r2SCAN meta-GGA predicts that the B_C defect near the polar-face SiO₂/4H-SiC interface (in 4H-SiC at a depth of 1.3 Å from its Si-face (0001) interface with SiO₂ (no. 1), 4 Si in the site's first shell) (remark: one site in one model; one charge is only metastable; includes a wider rearrangement of the stack; the same calculation in HSE06 missed its lab check) has a thermodynamic transition level ε(+1/0) relative to the 4H-SiC valence band maximum of -1.42 eV.